Computed values

[DFT (r2SCAN)] GdRh3Si2 [P6/mmm], 155Gd Mössbauer spectrum: δ(Gd) relative to the SmPd3 source = 0.45 mm/s, electric quadrupole interaction parameter eQV_zz for gadolinium = 3.51 mm/s, EFG V_zz (Gd) = 7.98 ×10²¹ V/m², (V_xx − V_yy)/V_zz at the Gd site = 0.00
[r2SCAN+rVV10] C12H12GdNaO12 [C2221], 155Gd Mössbauer spectrum: δ(Gd) relative to the SmPd3 source = 0.56 mm/s, electric quadrupole interaction parameter eQV_zz for gadolinium = -3.23 mm/s, EFG V_zz (Gd) = -7.33 ×10²¹ V/m², (V_xx − V_yy)/V_zz at the Gd site = 0.85
[DFT (r2SCAN)] tetragonal GdIr4B4 (gadolinium iridium boride) [P4_2/n], recoil-free γ-ray resonance absorption by gadolinium-155: δ(Gd) relative to the SmPd3 source = 0.62 mm/s, electric quadrupole interaction parameter eQV_zz for gadolinium = 5.72 mm/s, EFG V_zz (Gd) = 13.0 ×10²¹ V/m², (V_xx − V_yy)/V_zz at the Gd site = 0.00
[DFT (r2SCAN)] Ca3GdTi4O12 [Pm], 155Gd Mössbauer spectrum: δ(Gd) relative to the SmPd3 source = 0.59 mm/s, electric quadrupole interaction parameter eQV_zz for gadolinium = -4.44 mm/s, EFG V_zz (Gd) = -10.1 ×10²¹ V/m², (V_xx − V_yy)/V_zz at the Gd site = 0.42